{"formula": "Cl on O's site in amorphous In-Ga-Zn oxide (In:Ga:Zn = 10:1:1)", "xc": "HSE06", "remark": "a learned potential made the glass; not checked against measurements; the sites that gave a value needn't be typical", "site-to-site standard deviation of the oxygen vacancy filling energy (from ½Cl2, charge 0 → +1, EF at the conduction band minimum) [eV]": 0.84, "site-to-site standard deviation of the oxygen vacancy filling energy (from ½Cl2, charge +2 → +1, EF at the conduction band minimum) [eV]": 0.22}
{"formula": "F occupying the oxygen site in amorphous 4:1:1 In-Ga-Zn oxide", "xc": "r2SCAN", "remark": "a learned potential made the glass; not checked against measurements; the sites that gave a value needn't be typical", "site-to-site standard deviation of the oxygen vacancy filling energy (from ½F2, charge 0 → +1, EF at the conduction band minimum) [eV]": 0.17, "site-to-site standard deviation of the oxygen vacancy filling energy (from ½F2, charge +2 → +1, EF at the conduction band minimum) [eV]": 0.31}